First-principles data

## (100)-oriented monoclinic BiInS<sub>2</sub> surface in P2<sub>1</sub>/m, #11
r2SCAN+rVV10 results
work function: 4.57 eV